First-principles data

| crystal | symmetry | case | method | remark | result |
|---|---|---|---|---|---|
| L12 Fe3Pt | #221 | (111) face, film thickness 4.3 Å | DFT-PBE | - | electron work function 4.76 eV |
| InGaPAs | #160 | (11-20) face, film thickness 8.1 Å | PBE+D3(BJ) | - | E_vac − E_VBM 5.10 eV |
| Li2Ag2Cl3Br | #160 | (11-20) face, film thickness 3.8 Å | DFT-PBEsol | - | electron affinity 3.39 eV |
| Hf4SnGeSi2O16 | #115 | neutral O interstitial, 24-site supercell, all Δμ = 0 relative to the elemental phases | DFT (r2SCAN) | doubtful: it includes the strain energy of another functional's geometry | formation energy E_f 1.71 eV |
| AlBNP | #187 | - | PBE+D3(BJ) | - | a-axis lattice constant 3.158 Å; c-axis lattice parameter 6.523 Å |
| silver arsenide (Ag3As) | #185 | substitutional Se impurity at the As site, sublattice concentration 1/6 | DFT-PBEsol | - | substitution energy E_sub -0.01 eV |
| rutile germanium dioxide | - | (100) face, film thickness 4.4 Å | PBE+D3 | - | E_vac − E_VBM 8.58 eV |
| Sb2SeTe2 | - | substitutional P impurity at the Se site in a sheet, dopant: P, 25% | DFT-PBE | doubtful | electron work function 4.94 eV |